DFT results

According to PBEsol on r2SCAN+rVV10 geometries, perovskite SrTiO3 with 1 Hf for Ti in 4 formula units ((001) film clamped to the lattice of LaNiO3, space group P4, pseudocubic axes a ≤ b) (remark: this method missed its lab check; for one orientation of the dopants) has an electronic dielectric constant along a of 5.68, a high-frequency dielectric constant along b of 5.68 and a clamped-ion dielectric constant in the c direction of 5.26.

At the r2SCAN with half a core hole level, an O atom (neighbours Zn at 1.95 Å (which has 4 O), Zn at 1.95 Å (4 O), Zn at 2.02 Å (4 O), Zn at 2.04 Å (4 O); 3.45 Å from the defect) at an O vacancy (charge 0; the missing O was bonded to 1 In, 1 Ga and 1 Zn; nearest metals Zn at 1.4 Å, Ga at 1.7 Å, In at 1.9 Å, Zn at 2.8 Å and Zn at 3.4 Å) in low-density a-InGaZnO4 model with ρ = 5.53 g·cm⁻³ (remark: such values missed their lab check; a learned potential made the glass) shows a defect-induced shift of the same atom's O K-edge onset of -0.20 eV and a defect-induced shift of the same atom's O K-edge absorption centroid of 0.30 eV.